Computed values

MoTe2, freestanding sheet | DFT-LDA | lattice constant a 3.455 Å | mean distance to the nearest neighbour 2.681 Å | height between the outermost atoms 3.583 Å